Computed values

crystal; symmetry; system; functional; remark; result
Rh5CrMg2B2(1 1 0) surface; P4/mbm, No. 127; terminated by 2 Cr, with MgRh2 beneath; r2SCAN; -; workfunction 4.00 eV
YCo4B4; P42/nmc; (101) surface, ending in half a plane of Y2B2 over Co; r2SCAN; -; magnetic moment within the atomic spheres of the uppermost Co atoms 0.42 Bohr magnetons
TiSSe; P-3m1, No. 164; disordered solid solution; r2SCAN+rVV10; -; E_f -1.41 eV/atom
Tm2SrO4(1 0 0) surface; Pnma, No. 62; terminated by half a layer of Sr, with O beneath, from the bulk band edges; r2SCAN; 4f levels left out; ionization potential (IP) 3.64 eV
In3Pt2PdY3(10-10) surface; P-62m, No. 189; YPdIn-terminated, with In beneath and, on the other side, In-terminated, with Pt beneath; r2SCAN; -; "γ_avg 1.35 J m⁻²; half the trace of the mean surface stress tensor (tensile positive) 1.1 N/m"
zircon (ZrSiO4); -; H_i–H_i; HSE06; -; "metastable ε(2+/1+) − Ev 5.41 eV; metastable Ec − ε(2+/1+) 1.04 eV; metastable ε(1+/0) − Ev 2.30 eV; metastable Ec − ε(1+/0) 4.15 eV; metastable ε(0/1-) − Ev 6.13 eV; metastable Ec − ε(0/1-) 0.32 eV"
NiNdB5O10(1 0 -2) surface; P2_1/c, No. 14; O-terminated, with Nd beneath; r2SCAN+U; 4f levels left out; "height of occupied surface states above the valence-band maximum (VBM) 0.10 eV; energy of the lowest unoccupied surface state below the CBM 0.17 eV; direction-averaged surface stress (tensile positive) 0.6 N/m"
SrAs(10-10) surface; P-62m, No. 189; Sr-terminated, with 2 As, Sr and Sr2As2 beneath; r2SCAN+rVV10; -; vertical relaxation of surface strontium (negative towards the centre of the slab) -0.15 Å
GaZn4Ba2Si3; P-4m2, No. 115; point defect V_Si^{0}, site 1d at 0 0 0.5, Si-rich; r2SCAN; -; formation energy before relaxation 0.89 eV
PdBaS2; Cmcm, No. 63; point defect V_Ba, in the growth that favours it most; r2SCAN+rVV10 with HSE06 band edges; -; "E_form at the VBM (q = 0) 2.10 eV; E_form at the VBM (q = -2) 3.18 eV"
CoBaOS(0 1 0) surface; Cmcm, No. 63; S-terminated, with Ba beneath, from the bulk band edges; r2SCAN; -; electron affinity χ 3.41 eV
AlGa4Cu3Y2(1 0 0) surface; P-4m2, No. 115; YCu2Ga2-terminated, with YCuGa2Al beneath; r2SCAN; -; workfunction 4.14 eV
disilicon dinitride oxide (Si2N2O); Cmc2_1, No. 36; N_O–F_O; HSE06; -; "metastable ε(0/1-) − Ev 5.21 eV; metastable Ec − ε(0/1-) 1.40 eV"
Rh2O3(II)-type diindium trioxide; -; point defect V_O, site 4c at 0 0.96 0.25; r2SCAN with HSE06 band edges; further charges may be stable; "ε(2+/1+) − Ev 2.42 eV; Ec − ε(2+/1+) 0.06 eV; ε(1+/0) − Ev 2.46 eV; Ec − ε(1+/0) 0.01 eV"
SrBiO2Br; Cmcm; (010) surface, ending in Br over Sr, from the bulk band edges; r2SCAN; -; ionization potential (IP) 6.44 eV
zirconium titanate (ZrTiO4); P2/c, No. 13; point defect Cl_O, site 4g at 0.24 0.08 0.59, in the growth that favours it most; r2SCAN with HSE06 band edges; further charges may be stable; "E_form at the VBM (q = +1) -1.31 eV; E_form at the VBM (q = 0) 2.77 eV"
SrMgB2O5; P21/c; Be on B's site, site 4e at 0.18 0.09 0.43; r2SCAN with HSE06 band edges; -; "number of unpaired electrons per defect of charge +1 0.00; number of unpaired electrons per defect of charge 0 1; number of unpaired electrons per defect of charge -1 0.00"
CuGaS0.5Se1.5; I-42d; random alloy; r2SCAN; -; atomic volume 21.0 Å^3/atom
Ag2SnTeS2; Imm2; Ag on Sn's site, in the growth that favours it most; r2SCAN+rVV10 with HSE06 band edges; further charges may be stable; "E_form at the VBM (q = +2) 2.37 eV; E_form at the VBM (q = +1) 1.90 eV; E_form at the VBM (q = -1) 1.94 eV; E_form at the VBM (q = -2) 2.71 eV; E_form at the VBM (q = -3) 3.98 eV"
W0.949Sn0.051S2; R3m, No. 160; disordered solid solution; r2SCAN+rVV10; -; E_f -0.83 eV/atom
Ga2Ir3Y(10-10) surface; P6/mmm, No. 191; Ga-terminated, with 2 Ir beneath; r2SCAN; -; workfunction 4.72 eV
TeSe2; C2, No. 5; point defect V_Te^{0}, Te-rich; r2SCAN+rVV10; ends as Se on Te's site beside a vacancy of Se; energy of formation 1.40 eV
NbEuNaKO5(0 0 1) surface; P4/nmm, No. 129; terminated by half a layer of K, with O beneath; r2SCAN; -; vertical relaxation of surface potassium (negative towards the centre of the slab) -0.37 Å
Ti3VC2; Imma; (010) surface, ending in Ti over TiVC2; r2SCAN; -; vertical relaxation of surface titanium (negative towards the centre of the slab) -0.07 Å